Relaxed structures from a DFT study of Ba on Al's site in InAl7N8 (Cm)

They can include metastable forms and reference structures, such as a clean host or a free molecule. Learned potentials proposed many of the starting structures, and made any amorphous part.

A periodic cell (Al27BaIn4N32, charge -1), relaxed in r2SCAN with forces of up to 0.13 eV/Å left:
64
Lattice="-5.0701 6.3149 5.4776 5.0701 6.3149 -5.4776 -5.1002 6.3149 -5.4806" pbc="T T T"
Al 0.116 10.989 -8.225
N -0.755 9.514 -7.444
Al -2.667 9.41 -7.345
Ba -2.418 12.63 -7.333
Al -2.667 15.85 -7.346
Al -0.031 6.316 -5.452
In 5.035 6.316 -5.479
N -3.181 9.495 -5.47
In -0.005 9.496 -5.487
N 2.097 9.552 -5.524
N -3.182 15.766 -5.47
N 1.918 6.315 -5.424
Al -5.129 9.471 -5.44
Al -5.13 15.789 -5.44
N -3.163 12.631 -5.032
Al -2.547 7.903 -4.588
Al 2.498 7.986 -4.58
N -0.706 7.788 -4.546
N -0.675 11.177 -4.461
N -5.773 7.998 -4.435
N -5.757 10.906 -4.438
Al -2.583 11.04 -4.418
Al -2.582 14.221 -4.418
N -5.756 14.354 -4.438
N -5.773 17.262 -4.435
N 1.684 4.37 -2.957
N 1.684 8.26 -2.957
N -3.078 4.643 -2.794
Al -0.115 4.693 -2.779
Al -0.115 7.937 -2.779
N -3.078 7.989 -2.794
Al -4.954 7.957 -2.747
Al -5.108 11.024 -2.708
Al -0.017 11.078 -2.712
Al -5.108 14.237 -2.707
N -3.209 11.004 -2.62
N -3.209 14.256 -2.621
N -0.735 6.315 -1.998
N -5.825 9.432 -1.966
N -0.748 12.629 -1.957
N -0.607 3.112 -1.79
Al -2.481 3.158 -1.822
N -4.971 6.316 -1.789
Al -2.782 6.315 -1.842
Al -2.482 9.472 -1.821
N -0.607 9.519 -1.79
Al -7.59 12.631 -1.815
N -5.671 12.63 -1.819
Al -2.632 12.63 -1.81
In -0.081 6.315 -0.002
In -5.076 9.45 -0.009
N -2.973 9.393 -0.046
N -8.096 12.63 -0.004
Al -4.942 6.315 0.108
N -3.03 6.315 0.113
Al -7.617 11.042 0.89
Al -2.573 10.959 0.898
N -5.776 11.158 0.932
Al -2.51 4.73 0.993
N -5.744 7.767 1.017
Al -2.51 7.9 0.993
N -3.179 4.818 2.78
N -3.179 7.813 2.78
Al -5.088 7.866 2.768

A periodic cell (Al27BaIn4N32, charge +1), relaxed in r2SCAN:
64
Lattice="-5.0701 6.3149 5.4776 5.0701 6.3149 -5.4776 -5.1002 6.3149 -5.4806" pbc="T T T"
Al 0.095 10.995 -8.215
N -0.761 9.515 -7.436
Ba -2.526 12.325 -7.375
Al -2.641 9.303 -7.317
Al -2.631 15.837 -7.304
N -0.151 12.668 -7.231
N -3.013 6.328 -5.479
In 5.053 6.324 -5.476
N -3.166 9.503 -5.474
In -0.006 9.489 -5.476
N 2.094 9.512 -5.477
Al -0.036 6.317 -5.439
N 1.919 6.298 -5.409
Al -5.126 9.469 -5.43
Al -5.12 15.791 -5.437
N -3.182 15.794 -5.44
N -3.087 12.672 -5.082
Al -2.541 7.893 -4.558
N -0.683 7.79 -4.497
Al 2.53 7.951 -4.544
N -0.667 11.178 -4.458
N -5.757 8.001 -4.435
N -5.741 10.923 -4.441
Al -2.545 11.031 -4.406
N -5.753 14.349 -4.436
Al -2.552 14.282 -4.412
N -5.77 17.265 -4.428
N 1.647 4.237 -3.032
Al -0.185 4.649 -2.783
N -3.112 7.932 -2.759
N 1.795 8.144 -2.838
N -3.099 4.705 -2.734
Al -0.054 7.924 -2.748
Al -5.007 7.972 -2.731
Al -5.103 11.037 -2.698
Al -0.012 11.073 -2.703
Al -5.106 14.235 -2.699
N -3.2 11.013 -2.641
N -3.21 14.258 -2.627
N -0.653 6.292 -1.979
N -5.806 9.469 -1.952
N -0.746 12.618 -1.946
N -0.619 3.107 -1.78
Al -2.503 3.151 -1.786
Al -2.608 6.324 -1.83
Al -2.483 9.455 -1.842
N -0.594 9.496 -1.795
Al -7.58 12.598 -1.811
N -5.664 12.639 -1.809
Al -2.626 12.634 -1.803
N -2.962 9.373 -0.064
In -0.054 6.327 0.027
In -5.069 9.46 -0.006
Al -4.978 6.331 0.127
N -3.055 6.3 0.057
Al -2.54 10.946 0.814
Al -7.636 11.065 0.906
N -5.791 11.158 0.946
Al -2.511 4.722 0.989
N -5.736 7.791 1.031
Al -2.514 7.878 0.969
N -3.174 4.788 2.774
N -3.188 7.777 2.755
Al -5.102 7.851 2.778

A periodic cell (Al27BaIn4N32, charge +3), relaxed in r2SCAN with forces of up to 0.68 eV/Å left:
64
Lattice="-5.0701 6.3149 5.4776 5.0701 6.3149 -5.4776 -5.1002 6.3149 -5.4806" pbc="T T T"
Al 0.088 11.014 -8.212
N -0.765 9.522 -7.434
Al -2.596 9.281 -7.117
Ba -2.314 13.209 -7.024
N -3.564 11.467 -6.011
Al -0.007 6.314 -5.462
N 1.935 6.35 -5.493
In -5.041 6.353 -5.504
In 0.021 9.479 -5.473
N 2.108 9.562 -5.522
Al -5.092 15.814 -5.473
N -3.14 15.787 -5.52
Al -5.122 9.389 -5.413
N -3.192 9.15 -5.348
Al 2.508 7.993 -4.595
Al -2.478 7.733 -4.49
N -0.651 7.762 -4.534
Al -2.58 10.709 -4.497
N -5.731 10.892 -4.464
N -0.754 11.187 -4.514
N -5.689 14.373 -4.456
N -5.735 17.287 -4.452
N -5.797 7.955 -4.421
Al -2.447 14.636 -4.261
N 1.686 8.332 -2.984
N -3.072 4.634 -2.806
Al -4.919 7.978 -2.784
Al -0.122 7.974 -2.777
Al -0.283 4.798 -2.652
N -3.074 7.983 -2.74
Al -5.097 11.046 -2.73
N -3.193 11.041 -2.741
Al -0.046 11.112 -2.75
Al -5.118 14.25 -2.699
N -3.21 14.261 -2.672
N -0.843 6.411 -1.998
N -5.819 9.458 -1.985
N -0.724 12.659 -1.968
Al -7.728 9.689 -1.947
Al -2.593 12.649 -1.898
N -0.605 3.113 -1.806
Al -2.496 3.186 -1.787
N -4.986 6.323 -1.79
Al -2.829 6.341 -1.817
Al -2.474 9.486 -1.847
N -0.604 9.562 -1.795
N -5.65 12.64 -1.834
Al -7.567 12.667 -1.849
N 1.457 4.594 -1.713
In -0.252 6.341 -0.029
In -5.045 9.471 -0.049
N -2.953 9.479 -0.007
N -8.025 12.561 -0.032
Al -4.909 6.284 0.105
N -3.013 6.36 0.128
Al -2.377 11.097 0.557
Al -7.551 11.071 0.903
Al -2.51 4.748 0.971
N -5.79 7.758 0.966
Al -2.482 7.954 0.999
N -5.66 11.144 1.011
N -3.204 4.906 2.721
Al -5.073 7.875 2.752
N -3.175 7.909 2.758

A periodic cell (Al27BaIn4N32, charge +3, atomic moments summing to 1.4 μB), relaxed in r2SCAN with forces of up to 0.21 eV/Å left:
64
Lattice="-5.0701 6.3149 5.4776 5.0701 6.3149 -5.4776 -5.1002 6.3149 -5.4806" pbc="T T T"
Al 0.091 10.986 -8.214
N -0.757 9.5 -7.44
Al -2.606 9.333 -7.164
Ba -2.204 13.172 -7.101
N -3.527 11.493 -6.132
Al -0.018 6.308 -5.455
N 1.926 6.343 -5.474
In -5.057 6.352 -5.494
In -0.009 9.485 -5.479
N 2.083 9.557 -5.492
Al -5.105 15.812 -5.464
N -3.148 15.793 -5.502
N -3.199 9.193 -5.378
Al -5.13 9.42 -5.43
Al 2.508 7.979 -4.608
Al -2.487 7.761 -4.509
N -0.654 7.765 -4.527
Al -2.59 10.76 -4.538
N -0.753 11.194 -4.508
N -5.677 14.349 -4.467
N -5.799 7.968 -4.411
N -5.747 10.897 -4.45
N -5.745 17.285 -4.441
Al -2.462 14.616 -4.256
N 1.656 8.33 -2.963
N -3.084 4.634 -2.788
Al -4.9 8.004 -2.79
Al -0.169 7.952 -2.758
N -3.197 11.05 -2.759
N -3.061 7.989 -2.741
Al -5.106 11.049 -2.729
Al -0.059 11.113 -2.737
Al -5.118 14.233 -2.701
N -3.219 14.248 -2.658
Al -0.229 4.766 -2.637
N -0.847 6.384 -1.993
N -5.818 9.457 -1.974
N -0.729 12.656 -1.955
N 1.57 4.668 -1.926
Al -7.727 9.689 -1.898
Al -2.598 12.639 -1.878
N -0.638 3.104 -1.795
Al -2.505 3.174 -1.772
N -4.964 6.318 -1.784
Al -2.789 6.338 -1.81
Al -2.477 9.509 -1.842
N -0.606 9.556 -1.792
N -5.665 12.634 -1.824
Al -7.583 12.669 -1.839
In -0.209 6.305 -0.038
In -5.046 9.463 -0.032
N -2.952 9.477 0.002
N -8.036 12.567 -0.018
Al -4.903 6.288 0.127
N -3.017 6.354 0.128
Al -2.415 11.091 0.649
Al -7.548 11.076 0.925
Al -2.503 4.75 0.981
N -5.797 7.752 0.978
Al -2.471 7.942 0.993
N -5.663 11.141 1.024
N -3.216 4.886 2.73
Al -5.084 7.881 2.775
N -3.176 7.909 2.75

A periodic cell (Al27BaIn4N32, atomic moments summing to 0.7 μB), relaxed in r2SCAN with forces of up to 0.26 eV/Å left:
64
Lattice="-5.0701 6.3149 5.4776 5.0701 6.3149 -5.4776 -5.1002 6.3149 -5.4806" pbc="T T T"
Al 0.112 10.995 -8.214
N -0.755 9.512 -7.438
Al -2.643 9.344 -7.324
Ba -2.493 12.439 -7.307
Al -2.648 15.825 -7.329
N -0.034 12.636 -7.25
N -3.016 6.319 -5.481
In 5.047 6.317 -5.474
N -3.171 9.5 -5.471
In 0.001 9.493 -5.479
N 2.103 9.525 -5.493
N -3.178 15.775 -5.453
Al -0.033 6.314 -5.447
N 1.92 6.303 -5.416
Al -5.126 9.464 -5.43
Al -5.121 15.787 -5.436
N -3.136 12.65 -5.013
Al -2.541 7.894 -4.569
N -0.692 7.787 -4.521
Al 2.517 7.961 -4.548
N -0.669 11.177 -4.458
N -5.76 7.995 -4.433
N -5.743 10.911 -4.436
Al -2.559 11.026 -4.396
Al -2.561 14.258 -4.405
N -5.752 14.351 -4.432
N -5.767 17.261 -4.429
N 1.657 4.283 -3.014
N 1.744 8.171 -2.889
N -3.08 4.666 -2.762
Al -0.169 4.669 -2.782
Al -0.078 7.93 -2.764
N -3.095 7.957 -2.775
Al -4.985 7.947 -2.73
Al -5.105 11.022 -2.698
Al -0.011 11.071 -2.706
Al -5.104 14.234 -2.7
N -3.203 11.003 -2.622
N -3.206 14.257 -2.616
N -0.693 6.301 -1.982
N -5.815 9.444 -1.959
N -0.745 12.619 -1.95
N -0.606 3.106 -1.783
Al -2.489 3.152 -1.796
Al -2.699 6.316 -1.833
Al -2.48 9.455 -1.828
N -0.598 9.503 -1.79
Al -7.585 12.607 -1.814
N -5.667 12.631 -1.815
Al -2.628 12.629 -1.803
N -2.965 9.377 -0.051
In -0.082 6.321 0.021
In -5.073 9.446 -0.013
Al -4.955 6.318 0.108
N -3.035 6.302 0.092
Al -2.545 10.952 0.841
Al -7.626 11.05 0.898
N -5.782 11.154 0.936
Al -2.506 4.72 0.996
N -5.737 7.773 1.025
Al -2.508 7.883 0.983
N -3.174 4.793 2.78
N -3.183 7.795 2.77
Al -5.094 7.852 2.772

A periodic cell (Al27BaIn4N32, charge +2, atomic moments summing to 0.7 μB), relaxed in r2SCAN with forces of up to 0.18 eV/Å left:
64
Lattice="-5.0701 6.3149 5.4776 5.0701 6.3149 -5.4776 -5.1002 6.3149 -5.4806" pbc="T T T"
Al 0.093 10.951 -8.237
N -0.758 9.495 -7.443
Al -2.654 9.37 -7.33
Ba -2.493 12.609 -7.321
N -0.062 12.636 -7.246
N -3.173 9.477 -5.461
In -0.017 9.474 -5.498
N 2.087 9.517 -5.493
N -3.171 15.763 -5.454
Al -0.038 6.301 -5.445
N 1.921 6.3 -5.418
Al -5.122 9.454 -5.439
Al -5.126 15.781 -5.437
N -3.161 12.623 -4.968
Al -2.55 7.872 -4.581
Al 2.545 7.941 -4.645
N -0.697 7.777 -4.517
N -0.679 11.166 -4.473
N -5.763 7.978 -4.433
N -5.754 10.889 -4.435
Al -2.55 10.95 -4.392
N -5.752 14.341 -4.438
Al -2.544 14.289 -4.387
N -5.762 17.258 -4.438
N 1.712 4.379 -2.932
N 1.718 8.266 -2.94
Al -0.107 4.654 -2.774
N -3.082 7.922 -2.755
Al -0.163 7.928 -2.764
Al -4.963 7.978 -2.754
N -3.1 4.691 -2.743
Al -5.11 11.022 -2.698
Al -0.032 11.071 -2.708
Al -5.114 14.218 -2.7
N -3.208 10.991 -2.637
N -3.211 14.247 -2.63
N -0.645 6.296 -1.983
N -5.812 9.433 -1.951
N -0.75 12.617 -1.96
N -0.615 3.107 -1.785
Al -2.491 3.153 -1.8
Al -2.6 6.302 -1.837
Al -2.488 9.456 -1.807
N -0.601 9.492 -1.798
Al -7.68 9.587 -1.804
Al -7.584 12.623 -1.818
N -5.668 12.619 -1.814
Al -2.626 12.616 -1.81
In -0.126 6.3 0.03
N -2.959 9.396 -0.031
In -5.058 9.458 0.001
N -8.081 12.617 -0.008
In -0.014 12.615 -0.014
Al -4.944 6.311 0.146
N -3.034 6.299 0.062
Al -2.546 10.96 0.882
Al -7.62 11.054 0.909
Al -2.515 4.708 0.989
N -5.745 7.767 1.008
Al -2.515 7.893 0.99
N -5.778 11.148 0.962
N -3.19 4.788 2.767
N -3.188 7.8 2.768
Al -5.098 7.852 2.771

A periodic cell (Al27BaIn4N32, charge -1), relaxed in r2SCAN with forces of up to 0.15 eV/Å left:
64
Lattice="-5.0701 6.3149 5.4776 5.0701 6.3149 -5.4776 -5.1002 6.3149 -5.4806" pbc="T T T"
Al -0.038 11.036 -8.204
Al -2.687 9.549 -7.359
N -0.772 9.468 -7.442
Al -2.508 12.61 -7.26
N -0.627 12.572 -7.257
Al -2.619 15.805 -7.257
N -3.38 9.834 -5.671
In 0.102 9.554 -5.555
N 2.2 9.509 -5.535
N -2.999 12.687 -5.451
Al -0.048 12.618 -5.424
N -3.191 15.717 -5.426
Al -5.122 15.773 -5.427
Al -2.61 11.104 -4.566
N 0.148 7.787 -4.491
Ba -2.4 7.906 -4.483
Al 2.333 7.875 -4.521
N -0.721 11.126 -4.476
Al -2.55 14.208 -4.514
N -5.773 14.304 -4.464
N -5.735 17.237 -4.454
N -5.784 8.026 -4.447
N -5.781 10.984 -4.443
Al -0.04 4.791 -2.758
N 1.872 4.827 -2.775
N -3.193 4.738 -2.719
Al 0.151 7.878 -2.658
Al -5.106 11.034 -2.724
N -3.191 10.999 -2.727
Al -0.037 11.038 -2.736
Al -5.126 14.218 -2.723
N -3.205 14.219 -2.715
Al -5.207 7.92 -2.645
N 2.025 7.873 -2.59
N -3.401 7.922 -2.242
N -0.758 6.359 -1.985
N -0.713 12.622 -2.017
Al -2.492 3.16 -1.874
N -0.608 3.17 -1.895
N -5.837 9.533 -1.918
Al -7.624 12.545 -1.895
Al -2.574 12.606 -1.882
N -0.601 9.445 -1.813
N -5.672 12.632 -1.813
Al -2.667 6.314 -1.714
Al -2.544 9.471 -1.707
N -8.208 12.271 -0.214
N -3.015 12.526 -0.062
Al -0.116 3.211 0.002
In 0.004 6.312 -0.018
In -5.059 9.478 0.005
Al -4.927 12.572 -0.021
In -0.067 12.645 -0.017
N -3.176 6.271 0.12
N -2.962 9.488 0.115
Al -7.654 10.976 0.917
Al -2.526 4.709 0.964
N -5.739 7.786 1.004
Al -2.546 7.879 0.984
Al -2.485 11.053 0.966
N -5.766 11.208 0.978
N -3.212 4.675 2.701
Al -5.085 7.876 2.743
N -3.177 7.872 2.786

A periodic cell (Al27BaIn4N32, charge +1), relaxed in r2SCAN with forces of up to 0.17 eV/Å left:
64
Lattice="-5.0701 6.3149 5.4776 5.0701 6.3149 -5.4776 -5.1002 6.3149 -5.4806" pbc="T T T"
Al -0.033 11.033 -8.184
N -0.76 9.466 -7.399
Al -2.65 9.577 -7.433
Al -2.513 12.639 -7.292
N -0.621 12.596 -7.273
Al -2.621 15.788 -7.277
N -3.424 9.993 -5.712
In 0.116 9.498 -5.502
N 2.201 9.457 -5.476
In -5.102 12.639 -5.467
N -2.999 12.72 -5.48
Al -0.043 12.618 -5.431
N -3.188 15.728 -5.439
Al -5.125 15.76 -5.42
Ba -2.554 8.103 -4.764
N -0.231 7.706 -4.457
Al 2.559 7.868 -4.509
N -5.674 8.019 -4.474
N -0.699 11.116 -4.475
Al -2.569 11.201 -4.522
Al -2.543 14.223 -4.502
N -5.805 10.989 -4.428
N -5.781 14.311 -4.438
N -5.746 17.229 -4.44
N 1.877 4.833 -2.779
N -3.194 4.708 -2.694
Al -0.034 4.774 -2.738
Al -5.129 7.904 -2.656
N 1.969 7.881 -2.69
Al -5.104 11.019 -2.717
N -3.183 11.012 -2.723
Al -0.04 11.035 -2.721
Al -5.12 14.215 -2.709
N -3.205 14.215 -2.707
Al 0.071 7.85 -2.644
N -3.285 7.895 -2.396
N -0.716 12.614 -1.983
Al -2.51 3.141 -1.856
N -0.622 3.161 -1.873
N -0.734 6.313 -1.942
N -5.823 9.489 -1.94
Al -7.58 12.543 -1.902
Al -2.589 12.621 -1.852
N -0.586 9.445 -1.802
N -5.663 12.618 -1.802
Al -2.627 6.298 -1.747
Al -2.51 9.457 -1.742
N -8.125 12.268 -0.145
Al -0.201 3.256 -0.017
In -5.064 9.44 -0.004
Al -4.983 12.531 -0.001
N -3.058 12.599 -0.01
In -0.035 12.587 -0.013
N -3.179 6.281 0.098
N -2.963 9.481 0.08
Al -2.505 11.057 0.948
Al -2.55 4.734 0.981
N -5.737 7.766 1.024
Al -2.55 7.878 0.98
Al -7.613 10.935 0.982
N -5.743 11.147 0.999
N -3.213 4.699 2.739
Al -5.091 7.87 2.761
N -3.172 7.878 2.826

A periodic cell (Al27BaIn4N32, charge +3), relaxed in r2SCAN with forces of up to 0.57 eV/Å left:
64
Lattice="-5.0701 6.3149 5.4776 5.0701 6.3149 -5.4776 -5.1002 6.3149 -5.4806" pbc="T T T"
Al -0.04 11.046 -8.167
Al -2.632 9.45 -7.602
N -0.768 9.458 -7.442
Al 2.541 9.434 -7.259
Al -2.472 12.596 -7.241
N -0.6 12.563 -7.227
N -3.538 7.462 -6.219
N -3.661 8.754 -6.077
In 4.857 6.36 -5.46
In 0.046 9.492 -5.523
In -5.097 12.58 -5.483
N 2.196 9.486 -5.448
N -3 12.571 -5.437
Al -5.117 15.784 -5.435
N -3.188 15.757 -5.413
Al -2.573 14.168 -4.545
N -5.724 14.299 -4.5
N 0.126 7.759 -4.425
Al 2.295 7.859 -4.411
N -5.731 10.915 -4.443
N -0.62 11.127 -4.432
N -5.676 17.256 -4.444
N -5.894 7.966 -4.329
Al -2.395 11.344 -4.285
Ba -2.321 7.377 -4.193
Al -5.099 14.232 -2.751
N -3.191 4.723 -2.657
Al -0.025 4.807 -2.722
N 1.881 4.802 -2.725
Al -5.109 11.03 -2.705
N -3.184 11.023 -2.683
Al 0.031 11.056 -2.673
N -3.193 14.225 -2.721
Al -5.205 7.913 -2.587
Al 0.182 7.901 -2.579
N 2.025 7.886 -2.494
N -3.364 7.915 -2.163
Al -7.583 12.798 -2.122
N -0.756 6.357 -1.959
N -0.701 12.65 -2.023
N -0.64 3.175 -1.902
N -5.799 9.541 -1.89
N -0.566 9.476 -1.803
N -5.699 12.672 -1.802
Al -2.57 12.653 -1.826
Al -7.632 9.521 -1.744
Al -2.495 9.502 -1.718
Al -2.645 6.262 -1.605
Al -0.4 3.063 0.044
In -4.983 9.476 0.001
Al -4.898 12.584 -0.036
N -3.007 12.554 -0.022
N -3.149 6.228 0.147
Al -5.069 6.312 0.051
N -2.907 9.565 0.068
Al -2.486 7.902 0.782
N -5.786 7.795 0.945
Al -2.514 4.706 1.031
Al -2.467 11.076 0.985
N -5.803 11.232 0.979
Al -7.503 10.609 1.208
N -3.204 7.942 2.432
Al -5.099 7.897 2.651
N -3.149 4.793 2.848

A periodic cell (Al27BaIn4N32, charge +3, atomic moments summing to 1.4 μB), relaxed in r2SCAN with forces of up to 0.51 eV/Å left:
64
Lattice="-5.0701 6.3149 5.4776 5.0701 6.3149 -5.4776 -5.1002 6.3149 -5.4806" pbc="T T T"
Al -0.031 11.052 -8.173
Al -2.621 9.482 -7.571
N -0.76 9.464 -7.455
Al 2.533 9.43 -7.258
Al -2.471 12.592 -7.236
N -0.601 12.567 -7.23
N -3.606 7.643 -6.218
N -3.548 8.947 -5.954
In 4.783 6.37 -5.487
In 0.023 9.488 -5.529
N 2.179 9.494 -5.45
N -2.998 12.554 -5.431
N -3.182 15.742 -5.407
Al -5.113 15.779 -5.434
Al -2.567 14.146 -4.534
N -5.726 14.298 -4.492
N 0.167 7.744 -4.43
Al 2.28 7.867 -4.413
N -5.743 10.932 -4.444
N -0.63 11.116 -4.438
N -5.671 17.255 -4.448
Ba -2.269 7.344 -4.253
N -5.881 7.996 -4.347
Al -2.418 11.272 -4.311
N -3.189 4.725 -2.66
Al -0.033 4.797 -2.725
N 1.874 4.807 -2.73
Al -5.114 11.024 -2.71
N -3.194 11.014 -2.683
Al 0.02 11.04 -2.683
Al -5.104 14.229 -2.746
N -3.204 14.213 -2.716
Al -5.193 7.912 -2.599
Al 0.178 7.891 -2.584
N 2.024 7.879 -2.492
N -3.362 7.91 -2.215
Al -7.585 12.769 -2.105
N -0.761 6.351 -1.971
N -0.709 12.629 -2.042
N -0.664 3.176 -1.907
N -5.804 9.533 -1.9
N -0.565 9.465 -1.802
Al -2.576 12.635 -1.85
N -5.707 12.668 -1.785
Al -7.634 9.51 -1.739
Al -2.497 9.482 -1.733
Al -2.652 6.271 -1.613
Al -0.37 3.105 0.016
In 0.002 6.273 -0.013
In -4.993 9.459 -0.006
N -2.979 12.54 -0.027
Al -4.873 12.565 -0.031
Al -5.08 6.307 0.055
N -2.908 9.537 0.069
N -3.154 6.234 0.152
Al -2.484 7.893 0.803
Al -2.52 4.704 1.032
N -5.776 7.787 0.969
Al -2.465 11.053 0.987
N -5.791 11.218 0.972
Al -7.491 10.597 1.215
N -3.183 7.942 2.49
Al -5.1 7.898 2.686
N -3.157 4.788 2.859

A periodic cell (Al27BaIn4N32, atomic moments summing to 0.7 μB), relaxed in r2SCAN with forces of up to 0.23 eV/Å left:
64
Lattice="-5.0701 6.3149 5.4776 5.0701 6.3149 -5.4776 -5.1002 6.3149 -5.4806" pbc="T T T"
Al -0.036 11.034 -8.193
N -0.763 9.466 -7.416
Al -2.664 9.562 -7.404
Al -2.512 12.629 -7.278
N -0.626 12.585 -7.266
Al -2.626 15.796 -7.266
N -3.42 9.948 -5.708
In 0.116 9.516 -5.522
N 2.207 9.473 -5.499
N -3 12.71 -5.468
Al -0.046 12.616 -5.428
N -3.191 15.719 -5.431
Al -5.124 15.765 -5.421
Ba -2.497 8.028 -4.634
N -0.093 7.743 -4.474
Al 2.509 7.873 -4.514
N -5.702 8.018 -4.464
N -0.71 11.118 -4.479
Al -2.587 11.167 -4.54
Al -2.545 14.217 -4.508
N -5.797 10.987 -4.433
N -5.779 14.308 -4.447
N -5.744 17.232 -4.445
N 1.873 4.83 -2.772
N -3.194 4.719 -2.703
Al -0.039 4.78 -2.749
Al 0.106 7.861 -2.661
N 1.996 7.878 -2.658
Al -5.107 11.024 -2.719
N -3.188 11.007 -2.722
Al -0.039 11.032 -2.731
Al -5.122 14.215 -2.714
N -3.204 14.216 -2.71
Al -5.163 7.911 -2.642
N -3.344 7.915 -2.312
N -0.743 6.333 -1.962
N -0.716 12.614 -2
Al -2.5 3.148 -1.865
N -0.615 3.162 -1.884
N -5.836 9.508 -1.93
Al -7.597 12.538 -1.9
Al -2.584 12.616 -1.861
N -0.593 9.443 -1.805
N -5.664 12.622 -1.808
Al -2.644 6.31 -1.735
Al -2.525 9.462 -1.719
N -8.16 12.259 -0.188
Al -0.17 3.242 -0.014
In 0 6.32 0
In -5.06 9.457 0
Al -4.963 12.554 -0.005
N -3.036 12.575 -0.025
In -0.041 12.6 -0.022
N -3.179 6.274 0.106
N -2.962 9.487 0.101
Al -7.63 10.956 0.949
Al -2.541 4.724 0.974
N -5.737 7.773 1.015
Al -2.549 7.878 0.981
Al -2.498 11.056 0.962
N -5.752 11.171 0.989
N -3.215 4.685 2.717
Al -5.087 7.869 2.752
N -3.173 7.873 2.809

A periodic cell (Al27BaIn4N32, charge +2, atomic moments summing to 0.7 μB), relaxed in r2SCAN:
64
Lattice="-5.0701 6.3149 5.4776 5.0701 6.3149 -5.4776 -5.1002 6.3149 -5.4806" pbc="T T T"
Al -0.039 11.037 -8.194
N -0.759 9.472 -7.423
Al -2.648 9.552 -7.412
Al -2.515 12.625 -7.284
N -0.62 12.6 -7.273
Al -2.622 15.811 -7.277
N -3.399 9.89 -5.686
In 0.1 9.515 -5.53
N 2.202 9.47 -5.498
In -5.095 12.644 -5.475
N -2.995 12.699 -5.477
Al -0.058 12.618 -5.428
N -3.187 15.742 -5.444
Al -5.12 15.771 -5.422
Ba -2.54 7.979 -4.574
N -0.151 7.735 -4.468
Al 2.525 7.883 -4.518
N -5.68 8.023 -4.469
N -0.704 11.119 -4.482
Al -2.573 11.168 -4.541
Al -2.546 14.214 -4.516
N -5.781 14.318 -4.459
N -5.799 10.988 -4.444
N -5.748 17.234 -4.448
N 1.876 4.818 -2.764
N -3.191 4.729 -2.712
Al -0.032 4.781 -2.746
Al 0.117 7.87 -2.656
N 2.007 7.886 -2.67
Al -5.105 11.033 -2.73
N -3.185 11.008 -2.731
Al -0.035 11.05 -2.741
Al -5.119 14.229 -2.727
N -3.208 14.225 -2.724
Al -5.252 7.912 -2.649
N -3.346 7.92 -2.25
N -0.734 6.341 -1.967
Al -7.566 12.572 -1.967
N -0.722 12.626 -2.016
Al -2.504 3.139 -1.869
N -0.619 3.17 -1.885
N -5.829 9.515 -1.936
Al -2.592 12.635 -1.877
N -0.58 9.457 -1.814
N -5.66 12.634 -1.812
Al -2.595 6.237 -1.712
Al -2.475 9.556 -1.704
N -8.185 12.217 -0.233
Al -0.176 3.25 -0.029
In -5.08 9.472 0.006
Al -4.952 12.556 -0.016
N -3.03 12.59 -0.023
In -0.107 12.603 -0.039
N -3.184 6.296 0.084
N -2.974 9.488 0.076
Al -2.541 4.729 0.961
N -5.741 7.78 1.007
Al -2.545 7.892 0.973
Al -7.606 10.923 0.978
Al -2.507 11.058 0.967
N -5.755 11.195 0.992
N -3.207 4.712 2.721
Al -5.089 7.881 2.742
N -3.172 7.88 2.797

A periodic cell (Al27BaIn4N32, charge -1), relaxed in r2SCAN with forces of up to 0.18 eV/Å left:
64
Lattice="-5.0701 6.3149 5.4776 5.0701 6.3149 -5.4776 -5.1002 6.3149 -5.4806" pbc="T T T"
Al -0.056 10.968 -8.169
N -0.76 9.402 -7.476
Al -2.628 9.455 -7.331
Al -2.577 12.553 -7.25
Al -2.738 15.86 -7.253
N -0.764 12.23 -7.057
N -2.959 6.333 -5.48
N -3.173 9.452 -5.463
In -0.043 9.542 -5.543
N 2.037 9.533 -5.51
Al -0.066 12.547 -5.386
In -5.101 12.625 -5.424
N -3.025 12.622 -5.407
Al -5.112 15.803 -5.388
N -3.21 15.794 -5.377
Al -2.387 7.894 -4.561
Al 2.425 7.9 -4.61
N -0.522 7.801 -4.536
N -5.758 10.902 -4.452
Al -2.578 11.031 -4.501
Al -2.552 14.208 -4.522
N -5.782 14.327 -4.468
N -0.72 11.11 -4.39
N -5.755 17.288 -4.449
N 1.883 4.715 -2.74
N -3.194 4.753 -2.714
Al 0.008 4.758 -2.749
Ba -5.059 7.943 -2.715
N -2.589 7.925 -2.72
Al -0.073 7.88 -2.717
N 1.937 7.876 -2.702
N -3.213 11.005 -2.69
Al -5.138 11.125 -2.69
Al -0.011 11.083 -2.715
Al -5.091 14.23 -2.745
N -3.182 14.232 -2.714
N -0.742 12.623 -2.011
N -0.596 3.191 -1.914
N -0.596 6.266 -1.907
Al -2.506 3.174 -1.838
Al -2.464 6.296 -1.818
Al -2.36 9.504 -1.801
Al -7.581 12.637 -1.846
Al -2.61 12.627 -1.831
N -5.672 12.717 -1.842
N -0.459 9.527 -1.749
N -6.036 9.915 -1.706
Al -0.048 3.176 -0.082
N -3.152 6.319 0.01
N -2.957 9.475 -0.003
Al -5.094 12.622 -0.009
N -3.187 12.581 -0.008
In -5.077 9.53 0.054
N -0.862 1.699 0.541
Al -2.554 7.894 0.946
Al -2.547 4.73 0.953
N -5.739 7.776 0.976
Al -7.613 11.069 0.958
Al -2.532 11.059 0.952
N -5.752 11.225 1.039
N -3.217 4.809 2.731
Al -5.114 7.876 2.732
N -3.205 7.873 2.748
In -5.047 6.301 5.404
